First-principles data

DFT (r2SCAN) gives the (110) surface of chalcopyrite BeSiAs2 [I-42d] (7.5 Å film) a surface energy σ of 0.99 J/m^2.

optB88-vdW predicts that the (001) facet of orthorhombic Zn₂Al₃ [Immm] (14.1 Å thick) (remark: doubtful: it includes the strain energy of another functional's geometry) has a surface energy σ of 0.82 J/m^2.

DFT (PBEsol) gives the (110) surface of RuAl2 [I4/mmm] (4.5 Å film) (remark: doubtful: it includes the strain energy of another functional's geometry) a surface energy σ of 2.00 J/m^2.

PW91 predicts that the (010) facet of orthorhombic Mo₃Al [Immm] (8.8 Å thick) has a surface energy σ of 2.46 J/m^2.

SevenNet-0 (machine-learned potential) gives the (100) facet of tetragonal LaAlO₃ [I4/mcm] (5.4 Å thick) a surface energy σ of 1.05 J/m^2.

DFT (PBE) gives the (112̄0) facet of rhombohedral ordered Ga₀.₅Sc₀.₅N [R3m] (9.9 Å thick) (remark: doubtful: it includes the strain energy of another functional's geometry) a surface energy σ of 1.30 J/m^2.

DFT (PBE) gives the (0001) facet of hexagonal Fe₃Ge (6.2 Å thick) (remark: doubtful: it includes the strain energy of another functional's geometry) a surface energy σ of 1.94 J/m^2.

PBE+D3 gives the (110) facet of cubic ordered K₀.₅Rb₀.₅Au [Fm3̄m] (5.8 Å thick) a surface energy σ of 0.40 J/m^2.

PBE+D3 gives the (010) facet of monoclinic ordered Ga₁.₅Al₀.₅S₃ [Cm] (5.5 Å thick) (remark: doubtful: it includes the strain energy of another functional's geometry) a surface energy σ of 0.41 J/m^2.

SevenNet-l3i5 (machine-learned potential) gives the (112̄0) facet of hexagonal NiCu [P6̄m2] (3.7 Å thick) a surface energy σ of 1.88 J/m^2.

PET-OMAD-S (machine-learned potential) predicts that the (112̄0) facet of trigonal ordered Hg₀.₅Zn₀.₅Se₀.₅Te₀.₅ [P3m1] (8.5 Å thick) has a surface energy σ of 0.08 J/m^2.

WC predicts that the (111) facet of purple plague (AuAl₂) [Fm3̄m] (6.9 Å thick) (remark: doubtful: it includes the strain energy of another functional's geometry) has a surface energy σ of 1.17 J/m^2.

DFT (PBEsol) predicts that the (100) facet of tetragonal SrSnP [P4/nmm] (8.6 Å thick) has a surface energy σ of 0.77 J/m^2.

PET-OMat-S (machine-learned potential) gives the (110) facet of cubic TiRuTe [F4̄3m] (6.4 Å thick) a surface energy σ of 1.23 J/m^2.

AM05 gives the (111) facet of L12 ScPt₃ (9.2 Å thick) (remark: doubtful: it includes the strain energy of another functional's geometry) a surface energy σ of 2.24 J/m^2.

r²SCAN+rVV10 predicts that the (100) facet of tetragonal ordered AlP₀.₄As₀.₆ [I4̄m2] (5.9 Å thick) (remark: doubtful: it includes the strain energy of another functional's geometry) has a surface energy σ of 1.10 J/m^2.